Calculated properties

With r2SCAN, we obtain for intermetallic Ca6In5Ga (Cmmm) an incompressibility of 39 GPa. With r2SCAN+U, we obtain for Sr4NiTaO8 (strontium nickel tantalum oxide) (Cmmm) an incompressibility of 128 GPa. With r2SCAN, we obtain for AgHf2O12P3 (R-3c) an incompressibility of 125 GPa. Calculations on intermetallic Ti4Nb4Zn (I4/mmm) with r2SCAN yield an incompressibility of 140 GPa. Calculations on Tb7PtI12 (R-3) with r2SCAN+rVV10 yield an incompressibility of 24 GPa. With r2SCAN, we obtain for C2SV4Zn (P-6m2) an incompressibility of 180 GPa. Calculations on intermetallic Sc4AgGa3 (P4/mmm) with r2SCAN yield an incompressibility of 87 GPa. With r2SCAN, we obtain for H6K2O6Pb (R-3) an incompressibility of 38 GPa.